First-principles data

LC-ωPBE run on N dangling bond (backed by two Si) near the interface of Si3N4 on GaN(1-100), 3.4 Å into the amorphous Si3N4 from interface 2, total charge 0, reaction: N• + H2 → N-H + H (remark: one path at one site in one model; the released atom ends up bonded, not free; not checked against measurements) finished: relative energy of the initial state (zero: separated neutral dangling bond and H2 gas molecule) = 0.47 eV